Calculated properties

DFT (r2SCAN) gives orthorhombic GdCo2B6 (No. 71) a maximum local magnetic moment of 6.94 μB, a μ0M of 0.00 T, a Fermi-level spin polarization magnitude of 0.0 % and an energy of the lowest non-ferromagnetic order relative to the ferromagnetic state of -4 meV per magnetic atom.
r²SCAN+U+rVV10 gives monoclinic Ca4CoO5 (No. 12) (remark: the magnetic order is undecided) a maximum local magnetic moment of 2.67 μB, a μ0M of 0.27 T and an energy of the lowest non-ferromagnetic order relative to the ferromagnetic state of 0.0 meV per magnetic atom.